DFT results

Calculations on antiperovskite K3OI with N12 yield a formation energy per atom of -1.2 eV atom⁻¹.

With MACE-MPA-0 (machine-learned potential), we obtain for CrCoPt2 (P4/mmm) a formation energy per atom of -0.2 eV atom⁻¹.

With GAM, we obtain for SrZrAu2Zn2 (P-3m1) a formation energy per atom of -0.2 eV atom⁻¹.

Calculations on Cs2Rb2AuI3 (Cmmm) with optB88-vdW (remark: doubtful: it includes the strain energy of another functional's geometry) yield a formation energy per atom of -1.5 eV atom⁻¹.

Calculations on ScRh2PtB (P4/mmm) with PET-OMat-S (machine-learned potential) yield a formation energy per atom of -0.8 eV atom⁻¹.

With HSE06 hybrid DFT, we obtain for Fr2HfF6 (P-3m1) (remark: doubtful: it includes the strain energy of another functional's geometry) a formation energy per atom of -3.5 eV atom⁻¹.

With r2SCAN meta-GGA, we obtain for Mg2PbSnTe4 (P2/m) a formation energy per atom of -0.7 eV atom⁻¹.

With DFT (PBEsol), we obtain for Ga4B2As3Sb3 (P3m1) a formation energy per atom of 0.2 eV atom⁻¹.

With LAK, we obtain for In6PBi4Sb (P3m1) a formation energy per atom of -0.2 eV atom⁻¹.

Calculations on TaZn2Al (P4/mmm) with r2SCAN meta-GGA yield a formation energy per atom of -0.2 eV atom⁻¹.

Calculations on NbVWSi6 (Fmm2) with DFT-LDA yield a formation energy per atom of -0.5 eV atom⁻¹.

With DFT (PBEsol), we obtain for MgZn5Te6 (Pmm2) a formation energy per atom of -0.5 eV atom⁻¹.

Calculations on HfPb2GeO8 (Immm) with DFT-LDA (remark: doubtful: it includes the strain energy of another functional's geometry) yield a formation energy per atom of -2.0 eV atom⁻¹.

With r2SCAN meta-GGA, we obtain for cadmium germanium nitride (I-42d) a formation energy per atom of -0.1 eV atom⁻¹.

Calculations on BaAg2SiS3Se (P1) with DFT (PBEsol) yield a formation energy per atom of -0.9 eV atom⁻¹.

With r2SCAN meta-GGA, we obtain for Ti3Pt3GeSi2 (Imm2) a formation energy per atom of -1.0 eV atom⁻¹.